Calculated properties

Q: What does r²SCAN+rVV10 give for a Hf atom (in C9H17HfN2O3; bonded to 2 N and 5 C, and to 2 O of the surface) of the adsorbed product of the step O-Hf(C5H5)(NMe2)2* + O3 → O-Hf(C5H5)(NMe2)(NMeCH2-OOOH)* (earlier: HfCp(NMe2)3 binds at O-H and loses NMe2 as HNMe2) on hydroxylated m-HfO2(-111) with terminal and bridging OH coverages of 2.3 and 2.3 nm⁻² (surface concentration Γ = 0.76 nm⁻²) (remark: the product may have lower forms)?
A: The vertical distance above the highest heavy atom of the adsorbate-free surface is 1.0 Å.

Q: What does r²SCAN+rVV10 give for an F atom (in F4S, which has no bond to the surface; bonded to S; F-S 1.68 Å; one of 2 alike) of reacted SF6 (split into F4S (with no bond to the surface) and 2 × F (on Si)) on H-terminated Si(100)-(2×1) (one H per dimer atom) (surface concentration Γ = 0.85 nm⁻²) (remark: other products may be lower)?
A: The vertical distance above the highest heavy atom of the adsorbate-free surface is 1.9 Å.

Task: estimate the r²SCAN+rVV10 result for an N atom (in C8H24N4Ta; bonded to 2 C and Ta, and to Mo of the surface; N-C 1.46 to 1.47 Å, N-Ta 2.15 Å, N-surface Mo 2.27 Å) of reacted Ta(NMe2)5 (split into C8H24N4Ta (on Mo) and C2H6N (on Mo)) on uncovered (110) face of molybdenum (surface concentration Γ = 0.89 nm⁻²) (remark: other products may be lower).
Answer: vertical distance above the highest heavy atom of the adsorbate-free surface 2.4 Å

Q: What does r²SCAN+rVV10 give for a Cl atom (bonded to Nb; Cl-Nb 2.26 Å) of intact adsorbed NbCl5 on (101) face of alpha-cristobalite SiO2 carrying 4.9 hydroxyls per square nanometre as single silanols (surface concentration Γ = 0.61 nm⁻²)?
A: The vertical distance above the highest heavy atom of the adsorbate-free surface is 4.1 Å.